Simulation summary

BAs, Ti migration by the interstitial mechanism, zinc-blende, charge 0, unpaired electrons: 2 by RPA+ on HSE06's orbitals (remark: HSE06's own value at that k-point differs by 0.38 eV from that with the cell's usual sampling, so the defect's levels disperse or its state differs; this method missed its lab check) → 3D migration barrier 3.01 eV